Computed values

Compound; Space group; Case; Method; Remark; Result
NbC; #225; Rh atom occupying a Nb lattice site (Rh_Nb); r2SCAN; not checked against measurements; defect formation energy of dissolved Rh, chemical potentials fixed by bulk Rh and bulk Nb 3.60 eV
sp²-bonded amorphous BN with a single Rh interstitial; -; net charge +2, Fermi energy at midgap, cell average over ground-state sites; r²SCAN+rVV10 on r²SCAN geometries; "not checked against measurements; the glass is a bond-switching model; the glass settled further in some cells"; "heat of solution relative to bulk Rh 3.35 eV; dissolution energy with respect to a free Rh atom -2.44 eV"
NbSi2; P6222; Ca on Nb's site; optB86b-vdW on r²SCAN geometries; not checked against measurements; defect formation energy of dissolved Ca, chemical potentials fixed by bulk Ca and bulk Nb 2.72 eV
HfC; #225; Fe atom occupying a Hf lattice site (Fe_Hf), chemical-potential range limited by precipitation of the pure elements or by vacancies forming spontaneously, without other compounds as competing phases; r2SCAN; not checked against measurements; "dissolution energy of Fe from bulk Fe (Hf-rich) 4.37 eV; dissolution energy of Fe from bulk Fe (C-rich) 2.93 eV"
NbN; #187; Zr atom occupying a Nb lattice site (Zr_Nb); r2SCAN; not checked against measurements; defect formation energy of dissolved Zr, chemical potentials fixed by bulk Zr and bulk Nb -0.26 eV
V₂AlC; #194; Be atom occupying a vanadium lattice site (Be_V); optB86b-vdW on r²SCAN geometries; not checked against measurements; defect formation energy of dissolved Be, chemical potentials fixed by bulk Be and bulk V 1.98 eV
NiSi₂; #225; Mn atom occupying a Ni lattice site (Mn_Ni); PBEsol on r²SCAN geometries; not checked against measurements; defect formation energy of dissolved Mn, chemical potentials fixed by bulk Mn and bulk Ni -0.47 eV
Nb₄N₃; #139; Mn atom occupying a N lattice site (Mn_N), most stable of the symmetry-inequivalent sites; RPBE on r²SCAN geometries; not checked against measurements; Mn impurity formation energy, referenced to bulk Mn and N₂ 5.47 eV
ZrB₂; #191; Si atom occupying a Zr lattice site (Si_Zr), chemical-potential range limited by precipitation of the pure elements or by vacancies forming spontaneously, without other compounds as competing phases; r2SCAN; "not checked against measurements; may not be converged with the cell's size"; "dissolution energy of Si from bulk Si (Zr-rich) 6.35 eV; dissolution energy of Si from bulk Si (B-rich) 3.15 eV"
RhSi; #62; Ta atom occupying a Rh lattice site (Ta_Rh); RPBE on r²SCAN geometries; "not checked against measurements; may not be converged with the cell's size"; defect formation energy of dissolved Ta, chemical potentials fixed by bulk Ta and bulk Rh 1.86 eV
interstitial W in organosilicate glass (SiCOH), CH3/Si = 1/3; -; net charge +2, Fermi energy at midgap, cell average over ground-state sites; HSE06 on r²SCAN geometries; "not checked against measurements; the glass is a bond-switching model"; dissolution energy with respect to a free W atom -0.83 eV
Mo3Al; Pm-3n; La on Al's site, rich limits set by the pure elements or spontaneous vacancies, ignoring other compounds; RPBE on r²SCAN geometries; not checked against measurements; "dissolution energy of La from bulk La (Mo-rich) 4.37 eV; dissolution energy of La from bulk La (Al-rich) 5.29 eV"